DFT results

HSE06 gives Ga₅NPAs₃ [Cm] a formation energy of -0.35 eV/atom.
optB88-vdW predicts that YPd₂AlGa₂ [P3̄m1] has a volume of 17.9 Å³/atom.